[B2GP-PLYP-D3(BJ)//ωB97X-D3(BJ)] gas-phase EI fragmentation pathway C5F10O + e⁻ → [(CF3)2CFCO]⁺ + CF3 + 2e⁻, parent molecule: perfluoro(3-methyl-2-butanone) (remark: this method's mean absolute error is over its lab check's limit): thermodynamic energy threshold E_thr at 0 K = 11.78 eV
[r²SCAN+rVV10//rev-vdW-DF2] reaction of adsorbed SiH4 with adsorbed F to give adsorbed SiH3 and HF on the Si-terminated hexagonal MoSi2(10-11) surface (remark: not checked against measurements): ΔE_r (each adsorbed species calculated separately) = 0.39 eV
[DFT-r2SCAN] bulk Ge (Fd-3m) containing B_Ge defects at a site fraction of 0.463% (2.0×10²⁰ cm⁻³), periodic array of neutral dopants, at the undoped r2SCAN lattice, conduction band edge taken at L (remark: the same calculation in HSE06 missed its lab check): change in conductivity effective mass on including SOC (pristine host, rigid-band model, same hole density) = 19 %
[DFT-PBEsol] Al on the W site at the (112)[1-10] symmetric tilt grain boundary in C11b WSi2, solute concentration at the boundary of 1 atom/0.82 nm² (remark: not checked against measurements): change in Griffith work of interfacial separation per solute atom (Rice-Wang, negative if embrittling), solute at the energetically preferred site on either fracture surface = -1.70 eV
[rev-vdW-DF2] SiF4 on Si-terminated MnP-type RhSi(011), axes b < a < c: internal F-Si bond length of the adsorbate = 1.57 Å
[rev-vdW-DF2] phenol adsorbed on bare Rh(111), molecularly adsorbed at 1.01 per nm²: shortest C(adsorbate)-Rh(surface) bond length = 2.17 Å
[DFT-r2SCAN] amorphous InGaZnO4, In atom (bonded to 6 O; 2.31 Å from the defect) at an O vacancy (charge +2; the missing O was bonded to 1 In and 2 Ga; nearest metals Ga at 1.9 Å, Ga at 2.2 Å, In at 2.3 Å, Zn at 2.8 Å and Zn at 2.9 Å) (remark: such values missed their lab check, which had only other elements; a learned potential made the glass): ¹¹⁵In NQCC (C_Q) = -187 MHz, asymmetry parameter η of the electric field gradient tensor = 0.83
[PBEsol ΔSCF on r²SCAN geometries] ZB gallium monoarsenide, W at an interstitial site (W_i), charge 0, atom: Ga with 4 As at 2.41 to 2.50 Å and 1 W at 2.56 Å, 2.6 Å from the defect (remark: such values missed their lab check, which had only other elements; one k-point can split like atoms by about 0.3 eV): Ga 2p core-level shift relative to the perfect crystal = -0.18 eV
[DFT-r2SCAN] alpha-quartz silicon(IV) oxide (P3221), S-C pair (SO–CSi), charge 0, C1 symmetry, atom: the defect's C, with 3 O and 1 S as neighbours: Einstein wavenumber ν̃_E in the stiffest direction with the remaining atoms held fixed = 967 cm-1, single-atom vibrational frequency along the axis of intermediate stiffness with all other atoms frozen = 896 cm-1, single-atom vibrational frequency in the softest direction with all other atoms frozen = 824 cm-1
[scalar-relativistic r²SCAN] an isolated pair of neutral Ru and Tl atoms, lowest electronic state found, spin-unrestricted: ⟨S²⟩ at 0.9 Å = 0.76, ⟨S²⟩ at 1 Å = 0.76, ⟨S²⟩ at 1.1 Å = 0.76, ⟨S²⟩ at 1.2 Å = 1.10, ⟨S²⟩ at 1.3 Å = 0.87, ⟨S²⟩ at 1.4 Å = 0.78
[r²SCAN+rVV10] H-passivated AlN(0001) (2×2) surface with N adatoms, reaction In(CH3)3(g) + H* → In(CH3)2* + CH4(g) (exchange with a surface group; the molecule's C atom bonds to the surface group's H atom, and the rest of the molecule stays on the surface) at a surface N adatom, surface supercell of 1.00 nm²: ZPE contribution to the surface reaction barrier E_a, referenced to the adsorbed reactant = -0.10 eV, zero-point energy correction to the transition-state energy relative to the separated reactants = -0.08 eV, ZPE correction to the adsorption energy of the unreacted adsorbed state = 0.02 eV, ΔE_ZPE of the overall reaction, from separated reactants to separated products = 0.01 eV
[r²SCAN-D4//ωB97X-D3(BJ)] the gas-phase dissociation NEt → C2H5 + N, parent molecule: ethylnitrene (remark: not checked against measurements): dissociation energy at 0 K = 3.08 eV
[ωB97X-D3(BJ)] gaseous GeMe2(SiH3), name: dimethyl(silyl)germanium: Ge–C interatomic distance (central atom to ligand) = 1.963 Å, d(Ge–Si) = 2.365 Å, bond angle ∠(C–Ge–C) = 109 deg, ∠C–Ge–Si = 113 deg
[r²SCAN+rVV10] O-deficient monoclinic ZrO2 (P21/c) with 3.12% of O sites vacant and uncompensated, variable-cell relaxation to zero stress, Zr32O62 supercell: unit-cell angle β = 99.0 deg, volume per cation = 34.92 Å3
[ωB97M-V//ωB97X-D3(BJ)] gaseous Mo(NCMe)2, name: bis(acetonitrile)molybdenum (remark: not checked against measurements): IP_vert = 3.89 eV, adiabatic IP = 3.88 eV
[rev-vdW-DF2] loss of one H atom from adsorbed H2O to the Mo(110) surface, leaving OH* and H*, at an oxygen precoverage of 10.7 atoms per nm², A = 1.12 nm² (remark: this method missed its lab check on clean surfaces' barriers; the layer rearranges into a lower form than its reference; the layer has a lower arrangement that the search missed; counts from the reactant's rearranged layer): energy barrier for the surface reaction from the adsorbed initial state = 0.76 eV, reverse barrier height, E_b,rev, from products at infinite separation on the surface = 1.76 eV